First-principles data

Ge4Se3S (P-1), interstitial Na, an ordered alloy / r2SCAN+rVV10 (remark: this charge state isn't settled) / sodium Bader net charge at a total defect charge of -1: 0.82 e
TS for inward diffusion of N at Al-terminated RuAl(100), N coverage 5.6 nm⁻² (4 per cell), least strongly bound atom between its lowest-energy surface and subsurface (depth ≤ 2.15 Å) sites, others stay on the surface / rev-vdW-DF2 (remark: the saddle leads to a state with another adatom moved) / vertical position of N above the clean surface's outermost atoms: -0.14 Å / nearest-neighbor N–Ru distance: 1.92 Å / d(N–N) to the nearest other atom of the adlayer: 2.94 Å / QTAIM charge of N: -1.26 e
loss of one H atom from adsorbed CH3CNHCH2 to the Co/Si-terminated CoSi2(110) surface, leaving CH3CNHCH* and H* / harmonic transition-state theory on RPBE//rev-vdW-DF2 / log10(k_1/s⁻¹), forward step, T = 200 °C: 7.3 / log10(k_1/s⁻¹), forward step, T = 300 °C: 8.4 / log10(k_1/s⁻¹), forward step, T = 400 °C: 9.2 / log10 of the backward rate constant in site⁻¹ s⁻¹ at 300 °C and unit coverages: 9.6
γ-InSe:Si (R3m) with 6.25% of In replaced by Si (1.1 × 10^21 cm^-3), layered bulk, q = 0 dopants in a periodic supercell, site adjacent to 3 Se and 1 In on the +z side of its layer, cell fixed at the host r2SCAN+rVV10 lattice, dopant site 3m, spin-orbit coupling not included / r2SCAN on r2SCAN+rVV10 geometries (remark: not checked against measurements; another form is close in energy, and other methods may prefer it) / Fermi energy referenced to the CBM (RBA, dopant-free host, same electron density): 0.857 eV / density of states at E_F with the host bands unperturbed and E_F shifted to give the same electron concentration: 7.6e+21 per eV per cm³
a 4-atom Pd cluster on hydroxylated monoclinic HfO2(-111), with 2.3 terminal OH and 2.3 bridging OH per nm², lowest form found, unreacted with the surface / r2SCAN+rVV10 (remark: this method missed its lab check; may include a change of the surface itself; this method wrongly makes the bulk metal magnetic) / formation energy per metal atom (reference: bulk metal): 1.59 eV
GaP (F-43m, cubic), Si_Ga substitutional defect at a 90° Shockley partial with P core, Burgers vector 1/6⟨112⟩, line along ⟨110⟩, glide plane (111), core structure: glide set, with the double-period reconstruction, one defect per 15.4 Å of line / DFT (r2SCAN) (remark: not checked against measurements; includes the potential of a charged line, which depends on the cell) / ε(+1/-1) − E_VBM,bulk at the core: 0.75 eV / ε(-1/-2) − E_VBM,bulk at the core: 0.90 eV
dissociation of SiH4* into SiH3* and H* on the Si-terminated (112) surface of tetragonal WSi2 precovered with 14.5 Si/nm², lateral cell area: 1.24 nm² / harmonic transition-state theory on optB88-vdW//rev-vdW-DF2 (remark: the same calculation in rev-vdW-DF2 missed its lab check on clean surfaces' barriers; the surface itself rearranges; the layer rearranges into a lower form than its reference; an adsorbed state may be short-lived; the search may have missed a lower arrangement of the layer) / log10(k_1/s⁻¹), forward step, T = 200 °C: 6.9 / log10(k_1/s⁻¹), forward step, T = 300 °C: 7.6 / log10(k_1/s⁻¹), forward step, T = 400 °C: 8.1
GaN(0001) with every top Ga atom capped, three in four by OH and one in four by H2O, reaction O-H* + Si2Cl6 → O-Si(SiCl3)Cl2* + HCl (first ligand exchange; SiCl3 = trichlorosilyl), lateral cell area of 1.05 nm² / transition-state theory on rev-vdW-DF2//r2SCAN+rVV10 (remark: r2SCAN+rVV10 missed its lab check on barriers; the polar slab has an unscreened field) / log10 r (r in s⁻¹ per free site), from the gas phase at 1 Torr and 100 °C: -3.7 / log10 r (r in s⁻¹ per free site), from the gas phase at 1 Torr and 200 °C: -3.0 / log10 r (r in s⁻¹ per free site), from the gas phase at 1 Torr and 300 °C: -2.6 / log10 r (r in s⁻¹ per free site), from the gas phase at 1 Torr and 400 °C: -2.2
SrF2 (Fm-3m, cubic), fluorite, sheared on the (111) plane in the [11-2] direction, all other stresses relaxed to zero / RPBE (remark: the same calculation in r2SCAN missed its lab check; in r2SCAN an instability sets in before the peak) / ideal shear strength (first maximum of the true stress): 5.62 GPa
reactant complex of the gas-phase ligand exchange Ti(CH3)Cl3 + Al(N(CH3)2)3 → Ti(N(CH3)2)(CH3)Cl2 + Al(N(CH3)2)2Cl, total electron spin 0 / ωB97M-V//ωB97X-D3(BJ) (remark: not checked against measurements) / relative enthalpy at 298 K (vs. separated reactants): -72.3 kJ/mol
clean InAs(110) surface, recoil ejection of In from the surface, single trajectory, In bonded to 3 As atoms of the slab and 0.72 Å lower than the highest atom, given 6.49 eV of kinetic energy along the outward normal, 1.57 nm² supercell, T = 0 K / r2SCAN molecular dynamics / restoring force F acting on the recoiling In atom at 139.29 fs: 0.91 eV/Å / restoring force F acting on the recoiling In atom at 162.51 fs: 0.84 eV/Å / restoring force F acting on the recoiling In atom at 193.27 fs: 0.73 eV/Å / restoring force F acting on the recoiling In atom at 227.64 fs: 0.34 eV/Å
CuAl2 (I4/mcm), randomly placed Pd atoms on Cu sites, 11.9 per 100 lattice sites, or 36% of the Cu sites / DFT (PBEsol) / ρ_calc: 4.91 g/cm^3 / ΔV/V_0 vs. the defect-free crystal with equal site count (uncertainty ≥ 0.5 percentage points): 3.4 %
m-ZrO2, hafnium-nitrogen pair (HfZr–NO), q = +4, 3-coordinate O site, point group C1 / DFT (r2SCAN) / ⟨d(N–O)⟩ over 2 O neighbors of the defect N: 1.362 Å / total spin magnetic moment: 1 μ_B
Si2N2O (Cmc21), F on O's site next to P on Si's site, charge +1, spin 1/2, about C1 symmetry, nucleus: O with 2 Si at 1.61 to 1.63 Å, 4.11 Å from the atom with the most spin / hybrid DFT (HSE06) / isotropic ¹⁷O HFCC: -3.83 MHz / axial component of the ¹⁷O hyperfine tensor, (A∥ − A_iso)/2: -1.04 MHz / ¹⁷O quadrupolar coupling constant C_Q: -5.55 MHz / η_Q: 0.09 / atomic spin population (Voronoi partitioning): 0.006 electrons / atomic p spin population ρ_p (PAW sphere): 0.004 electrons
amorphous InGaZnO4 with 6.9 OH per nm², band of the bend of OH bonded to Ga and In (the higher in wavenumber of 2 such; one mode per cell) at the reacting site before the step O-H* + O-HfCl3* → (O)2HfCl2* + HCl (earlier: HfCl4 binds at O-H and loses Cl as HCl), 1.2 nm² cell / rev-vdW-DF2 (remark: not checked against measurements; one small patch, and a learned potential made the glass) / infrared band strength per cell for out-of-plane polarisation: 7.8 km/mol
ScAl7N8 (Cm, monoclinic), potassium at the aluminum position (KAl), atomically ordered alloy, substitution at the 2a Wyckoff site, 4 neighbouring N atoms, average site–N distance 1.91 Å / DD-RSH-CAM (remark: a lower state may be missing) / acceptor ionization energy (0/1-): 2.17 eV / (0/1-) CTL below the CBM: 3.84 eV / (1-/2-) CTL above the VBM: 2.76 eV / (1-/2-) CTL below the CBM: 3.24 eV